{"formula": "am-InGaZnO4", "case": "O atom (bonded to 1 In and 2 Zn; 2.97 Å from the defect) at an O vacancy holding two H (charge +2; as one H on metal and a hydroxyl; the missing O was bonded to 2 In and 1 Ga; nearest metals Ga at 1.8 Å, In at 2.1 Å, In at 3.0 Å, Ga at 3.7 Å and Ga at 3.7 Å)", "xc": "DFT-r2SCAN", "remark": "such values missed their lab check; a learned potential made the glass", "quadrupole coupling C_Q of ¹⁷O [MHz]": 4.47, "field-gradient asymmetry η": 0.12}